DFT results

| Compound | Symmetry | Case | Functional | Remark | Result |
|---|---|---|---|---|---|
| amorphous In-Ga-Zn oxide (In:Ga:Zn = 1:3:2) | - | In atom (bonded to 5 O at 2.04 to 2.54 Å), defect-free, quenched sample 4 | LAK on r2SCAN geometries | such values missed their lab check, which had only other elements; a learned potential made the glass | ¹¹⁵In quadrupolar coupling constant C_Q -212 MHz |
| cubic BN | F-43m, no. 216 | coherent twin interface on the (111) plane, rotation-type twin, normal tensile strain ε_⊥ = 3%, enthalpy at the fixed stress of that strain | r²SCAN | - | dilatation normal to the fault plane 0.017 Å; electron potential-energy step across the fault, towards the cation face 0.039 eV |
| scission of surface-bound Ru(CH3)(CO)2 into surface-bound Ru(CO)2 and CH3 on Ru(0001) | - | - | rev-vdW-DF2 | this method puts whole depositions too far uphill | reaction energy at infinite separation of the adsorbed species -0.40 eV |
| bare GaN(10-10) surface | - | reaction AsH3(g) → AsH2* + H* (dissociative adsorption; AsH2 goes to the Ga atom and H to the N atom) at two bonded surface atoms (bare Ga and bare N), 1.32 nm² surface cell | transition-state theory on r2SCAN+rVV10 | this method missed its lab check on barriers; a higher saddle may lie on the way | log10 of the gas-surface reaction rate in s⁻¹ per free site at a reactant gas pressure of 1 Torr and 700 °C 3.4; log10 of the gas-surface reaction rate in s⁻¹ per free site at a reactant gas pressure of 1 Torr and 900 °C 3.4; log10 of the gas-surface reaction rate in s⁻¹ per free site at a reactant gas pressure of 1 Torr and 1100 °C 3.4; log k (base 10, s⁻¹) referenced to the adsorbed state, T = 700 °C 9.6; log k (base 10, s⁻¹) referenced to the adsorbed state, T = 900 °C 10.2; log k (base 10, s⁻¹) referenced to the adsorbed state, T = 1100 °C 10.7 |
| gas-phase dissociative electron attachment e⁻ + AlCl2(SMe) → AlCl2⁻ + SMe | - | - | r2SCAN-D4//ωB97X-D3(BJ) | not checked against measurements | thermochemical threshold at 0 K 1.53 eV |
| aqueous [In(C6H12NO4)(H2O)3]²⁺ ion | - | capped octahedral, singlet, ligand bound by 2 alcohol OH, 1 amine N and 1 carboxyl O, protonated at coordinated alcohol O ×2; ligand, in any protonation state: bicinate | ωB97M-V/SMD//B3LYP-D4 with no outer waters | - | HOMO energy -10.260 eV; orbital energy of the possibly diffuse LUMO 0.084 eV; implicit solvation energy -982.7 kJ mol⁻¹; magnitude of the dipole moment with the center of mass as origin 22.40 D |
| PH3 adsorbed on Si-terminated NiSi2(111) | - | - | detailed balance with unit sticking on optB88-vdW//rev-vdW-DF2 | the same calculation in rev-vdW-DF2 missed its lab check on binding energies | log10 k_des (s⁻¹) at 200 °C 12.1; log10 k_des (s⁻¹) at 300 °C 12.6; log10 k_des (s⁻¹) at 400 °C 12.9 |
| AlCl3/α-cristobalite SiO2(101), surface groups: 2.4 OSiMe3 nm⁻² + 2.4 OH nm⁻² | - | non-dissociative adsorption, θ = 0.61 nm⁻² | RPA@PBEsol//r2SCAN+rVV10 | not checked against measurements; distant slab atoms move, so it may depend on the cell's size; one of several forms of this termination; counts from the monomer, though the vapour can be largely dimers | E_ad (negative values indicate attraction to the surface) -1.29 eV |
| isolated neutral P–Y atom pair | - | lowest electronic state found, classical scattering, repulsive part of the potential, vs. center-of-mass energy | scalar-relativistic Hartree-Fock | not checked against measurements | MTCS at 100 eV 4.06 Å²; MTCS at 300 eV 2.38 Å²; MTCS at 1000 eV 1.12 Å²; MTCS at 3000 eV 0.530 Å² |
| 2L-WS2 on 1L-MoS2 (AbA BaB AcA stacking, lettered from the bottom) | - | stacking sequence read from the bottom up, capital letters denote anions, lattice-matched by strain | rev-vdW-DF2 with spin-orbit coupling | not checked against measurements | E_v(Γ) vs. top-surface vacuum level -5.494 eV; contribution of layer 1 from the bottom to the valence band maximum 12 %; contribution of layer 2 from the bottom to the valence band maximum 58 %; contribution of layer 3 from the bottom to the valence band maximum 30 %; CBM at K vs. vacuum (top surface) -4.462 eV; layer-resolved CBM weight (layer 1, numbered bottom to top) 100 % |
| SiCl4 adsorption complex on an isolated two-dimensional MoS2 single layer | - | non-dissociative adsorption, θ = 0.72 nm⁻² | RPA+rSE@PBEsol//r2SCAN+rVV10 | not checked against measurements | E_ad (negative values indicate attraction to the surface) -0.38 eV |
| amorphous In-Zn mixed oxide with a molar In-to-Zn ratio of 2:1 | - | Zn atom (bonded to 4 O at 1.90 to 2.14 Å), defect-free quenched configuration #1 | r²SCAN | such values missed their lab check; a learned potential made the glass | QCC C_Q for Zn-67 -25.0 MHz; EFG asymmetry parameter η 0.57 |
| HfO2:Ca (Pca2₁, 3.12% cation-site substitution, 1.56% of O sites vacant for charge balance) | - | single-domain (111) epitaxial film at +1% in-plane biaxial strain, single Hf31CaO63 SQS, 1 ∥ long axis, 3 ∥ polarization defined relative to the fluorite phase | r²SCAN | not checked against measurements | C44 88 GPa; C55 76 GPa; C66 115 GPa |
| Ge(110) surface covered with adsorbed hydrogen | - | reaction SnCl4(g) + H* → SnCl3* + HCl(g) (exchange with a surface group; the two bonds swap partners) at a surface Ge atom, 1.36 nm² surface cell | HSE06-D3(BJ)//r2SCAN+rVV10 with a ωB97M-V cluster correction | not checked against measurements | activation barrier relative to the adsorbed state 1.89 eV; transition state energy with respect to the isolated reactants 1.43 eV; reverse activation barrier measured from the adsorbed final state 2.12 eV; energetic span of the reaction path, desorption included (largest rise from any state to a later one) 1.89 eV |
| amorphous 1:1:2 indium-gallium-zinc oxide | - | Zn atom (bonded to 4 O at 1.92 to 2.09 Å), defect-free quenched configuration #3 | r2SCAN with semicore states | such values missed their lab check; a learned potential made the glass | QCC C_Q for Zn-67 28.3 MHz |
| hydroxylated anatase TiO2(001), with 4.7 terminal OH per nm² | - | reaction O-H* + InMe3 → O-InMe2* + CH4 (first ligand exchange), 1.28 nm² cell | r2SCAN+rVV10 | not checked against measurements; other bonds change too | reaction energy from separated reactants to separated products -2.01 eV; reaction energy excluding product desorption (separated reactants to adsorbed products) -2.08 eV; desorption energy E_des (gaseous product) 0.07 eV |